Computed values

* the aqueous cleavage of the Si-N bond of Si(NH2)3-NHSi(OH)3 (a cluster model of silicon nitride) by water (helped by H3PO4), 3 further explicit waters, etchant at 1 mol/L, associative path: r²SCAN-D4/SMD//B3LYP-D4 (remark: this method missed its lab check) Gibbs energy of the fourth transition state relative to the separated reactants (Si-O forms, 25 °C) -48.9 kJ/mol, Gibbs energy of the fourth intermediate relative to the separated reactants (adduct, 25 °C) -84.3 kJ/mol, Gibbs energy of the fifth transition state relative to the separated reactants (2 H transfers, 25 °C) -80.8 kJ/mol, Gibbs energy of the fifth intermediate relative to the separated reactants (adduct, 25 °C) -107.6 kJ/mol, Gibbs energy of the sixth transition state relative to the separated reactants (Si-O breaks, 25 °C) -39.4 kJ/mol, Gibbs energy of the sixth intermediate relative to the separated reactants (adduct, 25 °C) -80.0 kJ/mol
* RhAl (Pm-3m), free-standing 1.12 nm thick (111) film, 13 atomic layers, both faces Al-terminated, 300 K, current along [10-1]: RPBE on rescaled r²SCAN geometries (remark: not checked against measurements) ballistic conductance per width (Fermi level shifted by -0.2 eV) 8.16 G₀/nm, ballistic conductance per width (Fermi level shifted by -0.1 eV) 8.33 G₀/nm, ballistic conductance per width (Fermi level shifted by +0.1 eV) 7.30 G₀/nm, ballistic conductance per width (Fermi level shifted by +0.2 eV) 5.36 G₀/nm
* B3 AlP, Mg at the Al position, defect charge -1, carrier-phonon scattering not included: HSE06 (partly with r²SCAN force constants) + T-matrix and Boltzmann transport (remark: the same calculation in r2SCAN missed its lab check on dopants that give free carriers; the defect's scattering is probably a little low) lattice thermal conductivity at 300 K (1e17 defects/cm³) 105 W/(m K), lattice thermal conductivity at 300 K (1e18 defects/cm³) 105 W/(m K), lattice thermal conductivity at 300 K (1e19 defects/cm³) 99.8 W/(m K), lattice thermal conductivity at 300 K (1e20 defects/cm³) 74.9 W/(m K), lattice thermal conductivity at 300 K (1e21 defects/cm³) 36.2 W/(m K)
* substrate-free HfO2 film 6 cation layers thick, cut parallel to the (-111) plane of the monoclinic P21/c crystal, bare, doped with 1 Y for Hf and 1 interstitial H per 44 Å² cell, dopants in the middle layers: r²SCAN on r²SCAN+rVV10 geometries (remark: not checked against measurements) solution energy (taking up bixbyite Y2O3 and H2O and giving off monoclinic HfO2) 0.218 eV per Y, magnitude of the change on doping in the vacuum-level step 0.13 eV
* amorphous multicomponent oxide with In, Ga and Zn cations in a mole ratio of 1:1:2, O atom (neighbours Zn at 1.92 Å (which has 4 O), In at 2.13 Å (5 O), Ga at 2.16 Å (4 O), In at 2.21 Å (6 O); 2.45 Å from the defect) at an O vacancy (charge 0; the missing O was bonded to 2 Ga and 1 Zn; nearest metals Ga at 1.6 Å, Ga at 1.6 Å, Zn at 2.4 Å, Zn at 3.2 Å and Zn at 3.6 Å), 1 eV broadening, energies calibrated against the measured ZnO peak: r²SCAN with a full core hole (remark: not checked against measurements; a learned potential made the glass) peak cross-section of the O K-edge absorption (1st of 2 peaks) 1.40 Mb, peak cross-section of the O K-edge absorption (2nd of 2 peaks) 0.74 Mb
* Ru(0001) slab with an ordered (2×2) overlayer of O adatoms in threefold hcp positions (¼ monolayer), C atom (in C7H9; bonded to H and 2 C, and to Ru of the surface; C-C 1.43 to 1.45 Å, C-surface Ru 2.23 Å; one of 3 alike) of the adsorbed product of the step Ru(EtCp)2 → Ru(EtCp)* + EtCp*, adsorption density 0.99 nm⁻²: r²SCAN on r²SCAN+rVV10 geometries (remark: the product may have lower forms) Bader charge of C (ground state) -0.15 e, Bader charge of C (with the core hole, counting its charge) -1.20 e, adsorbate's gain of Bader electrons with the core hole (which overstates the charge transfer) 0.87, range of the initial-state C 1s shifts over the like atoms (highest less lowest) 0.08 eV
* am-In2O3, O atom (bonded to 3 In; 2.97 Å from the defect) at an O vacancy (charge +2; the missing O was bonded to 4 In; nearest metals In at 2.5 Å, In at 2.6 Å, In at 2.6 Å, In at 2.8 Å and In at 3.3 Å): LAK on r²SCAN geometries (remark: such values missed their lab check; a learned potential made the glass) quadrupole coupling C_Q of ¹⁷O 3.19 MHz
* diamond-cubic Ge (Fd-3m), interstitial Au, charge +1: r²SCAN (remark: rough, as an atom is too loosely held to be harmonic) stretching force constant between Au and Ge (the 6 nearest Ge) 4.7 eV/Å²
* Zr single atom + V_S(top) + V_S(bottom), nearest pair, in free-standing 1T-HfS2 monolayer: r²SCAN+rVV10 (remark: this method missed its lab check; includes a lasting relaxation of the sheet) energy relative to the free atom (at the transition state for passing through) -3.49 eV, energy relative to bulk Zr (at the transition state for passing through) 2.47 eV, energy relative to an adatom on the pristine sheet (at the transition state for passing through) 1.29 eV
* dissociation of MoO(N(CH3)2)* into Mo(N(CH3)2)* and O* on the Mo(111) surface: rev-vdW-DF2 Mo-O distance in the transition state (breaking bond) 2.96 Å, magnitude of the transition state's imaginary frequency (rigid slab) 96 cm-1, net Bader charge on the adsorbate in the transition state -1.26 e, zero-point correction to the forward barrier -0.02 eV
* monoclinic Ga2O3, complex of Zn at the Ga position and interstitial H, charge 0, on the Ga site with 4 O at 1.84 to 1.87 Å, atom: O with 1 H at 1.03 Å, 2 Ga at 1.90 to 2.03 Å and 1 Zn at 2.05 Å, 1.0 Å from the defect: r²SCAN Bader charge of O (ground state) -1.32 e, change in the Bader charge of O (from the perfect crystal) -0.02 e
* isolated system of one neutral magnesium atom and one neutral osmium atom, energies in the center-of-mass system, collision at zero impact parameter, lowest state found: scalar-relativistic r²SCAN (remark: not checked against measurements; lacks spin-orbit coupling, which matters here) distance of closest approach (at 1 eV) 1.939 Å, distance of closest approach (at 3 eV) 1.806 Å, distance of closest approach (at 10 eV) 1.551 Å, distance of closest approach (at 30 eV) 1.289 Å, distance of closest approach (at 100 eV) 1.014 Å